{"compound": "O4Te3", "space_group": "#47", "method": "PBE+D3(BJ)", "remark": "doubtful: the gap is so narrow that the bands may be inverted", "CBM effective mass [m_0]": 0.84}
{"compound": "Mg3PbS4", "space_group": "#160", "system": "at 3 GPa", "method": "DFT-PBE", "CBM effective mass [m_0]": 0.78}
{"compound": "HfO8Ti3", "space_group": "#12", "system": "(100) plane strained biaxially by -1%", "method": "DFT-PBE", "remark": "doubtful", "CBM effective mass [m_0]": 0.90}
{"compound": "silver sulfobromide", "space_group": "#146", "system": "at the lattice parameters of Ag3SI", "method": "DFT-PBEsol", "CBM effective mass [m_0]": 0.18}
{"compound": "MgO5Zn4", "space_group": "#160", "system": "(0001) plane strained biaxially by -1.5%", "method": "DFT-PBEsol", "CBM effective mass [m_0]": 0.19}
{"compound": "GeO7Sc2Si", "space_group": "#8", "method": "vdW-DF-cx", "CBM effective mass [m_0]": 2.43}
{"compound": "SSeW", "system": "sheet", "method": "PBEsol+SOC", "CBM effective mass [m_0]": 0.59}
{"compound": "AlBGa2N4", "space_group": "#8", "system": "at 3 GPa", "method": "DFT-r2SCAN", "CBM effective mass [m_0]": 0.29}
{"compound": "Al2AsSb", "space_group": "#115", "method": "DFT-PBE", "CBM effective mass [m_0]": 0.11}
{"compound": "AlInN2", "space_group": "#156", "method": "RPBE+D3", "CBM effective mass [m_0]": 0.16}
{"compound": "AlB2N3", "space_group": "#63", "method": "DFT (LDA)", "CBM effective mass [m_0]": 0.56}
{"compound": "CdZn4Se5", "space_group": "R3m", "system": "-0.5% biaxial strain in the (0001) plane", "method": "DFT-PBEsol", "CBM effective mass [m_0]": 0.08}
{"compound": "Ge2HfO6Zr", "space_group": "#123", "method": "DFT-PBE", "remark": "doubtful", "CBM effective mass [m_0]": 0.29}
{"compound": "Al2BN5Y2", "space_group": "#160", "method": "vdW-DF-cx", "CBM effective mass [m_0]": 0.22}
{"compound": "iridarsenite (iridium diarsenide)", "space_group": "#14", "method": "DFT-r2SCAN", "CBM effective mass [m_0]": 1.17}
{"compound": "caesium bromide", "space_group": "#225", "system": "at the lattice parameters of CsCl", "method": "DFT (LDA)", "CBM effective mass [m_0]": 0.33}
{"compound": "α-cristobalite-like carbon dioxide", "space_group": "#92", "system": "-3.6% (001) biaxial strain, out-of-plane dimension fixed", "method": "PBEsol+D3", "CBM effective mass [m_0]": 1.02}
{"compound": "As4S3Se3", "system": "sheet, -1% uniaxial strain along the shortest lattice vector", "method": "DFT-PBE", "CBM effective mass [m_0]": 1.04}
{"compound": "Ga3AlAsP2Sb", "space_group": "Amm2", "method": "DFT-PBEsol", "remark": "doubtful", "CBM effective mass [m_0]": 0.15}
{"compound": "MoO6W", "space_group": "#4", "system": "(001) plane strained biaxially by -2%", "method": "DFT-PBE", "CBM effective mass [m_0]": 0.68}
{"compound": "potassium hexabromoselenate(IV)", "space_group": "#225", "method": "r²SCAN+D3(BJ)", "CBM effective mass [m_0]": 0.28}
{"compound": "cubic perovskite GeO3Ti", "method": "DFT-r2SCAN", "CBM effective mass [m_0]": 0.29}
{"compound": "O6SW", "space_group": "#99", "method": "revTPSS", "remark": "doubtful", "CBM effective mass [m_0]": 0.53}
{"compound": "La3NbO7", "space_group": "#63", "system": "-3% strain applied along the [100] axis", "method": "DFT-PBE", "remark": "doubtful", "CBM effective mass [m_0]": 1.32}